Calculated properties

Within DFT (PBEsol), SrPbF6 [R-3] (fixed BaPbF6 cell) is found to have a calculated energy band gap of 2.96 eV. VPSe [Immm] (fixed NbPSe cell) was studied in hybrid DFT (HSE06), where its calculated energy band gap equals 0.00 eV.